Formula & Space group & Method & Remark & Result & observed \\
\hline
dolomite-type B₂O₆SnSr & - & r2SCANh & - & calculated least direct gap 6.18 eV; calculated band gap with spin-orbit coupling 5.64 eV; density 4.54 g/cm³; energy above competing phases -15 meV/atom & - \\
InGeTe3 & P-31m & HSE06+D3 & - & calculated least direct gap 1.08 eV; density 6.38 g/cm³; energy above competing phases -26 meV/atom & - \\
brüggenite (Ca(IO₃)₂·H₂O) & - & r2SCAN0 & - & calculated least direct gap 6.36 eV; density 4.32 g/cm³; energy above competing phases 3 meV/atom & density 4.24 g/cm³ (brueggenite) \\
GaHKP & P3m1, no. 156 & HSE06 & - & calculated least direct gap 2.71 eV; calculated band gap with spin-orbit coupling 2.68 eV; density 2.90 g/cm³; energy above competing phases -40 meV/atom & - \\
CaCl2-type O₂Pt & - & r²SCAN & - & calculated least direct gap 1.09 eV & - \\
Nb₆O₁₆Sr & Amm2, no. 38 & r2SCANh & - & calculated least direct gap 3.68 eV; calculated band gap with spin-orbit coupling 3.02 eV; density 5.08 g/cm³; energy above competing phases 19 meV/atom & - \\
HgSe₂Tl₂ & Pbam, no. 55 & HSE06 & - & calculated least direct gap 1.50 eV & - \\
ClHg₃I₂Sb & Pm, no. 6 & HSE06 & - & calculated least direct gap 1.13 eV & - \\
BaSe₄Tb₂ & Pnma, no. 62 & HSE06 & 4f levels left out & calculated least direct gap 2.14 eV & - \\
CrO₅P & Pnma, no. 62 & HSE06 & - & calculated least direct gap 3.18 eV & - \\
InScTe₃ & R3m, no. 160 & HSE06 & - & calculated least direct gap 1.41 eV; calculated band gap with spin-orbit coupling 0.90 eV & - \\
Ba₂Li₃N₄Nb & C2/c, no. 15 & r²SCAN & - & calculated least direct gap 2.93 eV & - \\
CuGaMg₂Te₄ & I4̄2m, no. 121 & HSE06 & - & calculated least direct gap 1.94 eV & - \\
BaO₅Sr₄ & R3̄m, no. 166 & HSE06 & - & calculated least direct gap 4.24 eV & - \\
GeInSe₃ & P3̄1m, no. 162 & HSE06 & - & calculated least direct gap 1.93 eV; calculated band gap with spin-orbit coupling 1.76 eV; density 4.93 g/cm³; energy above competing phases -11 meV/atom & - \\
GeS₂ & Ibam, no. 72 & HSE06 & - & calculated least direct gap 3.13 eV & - \\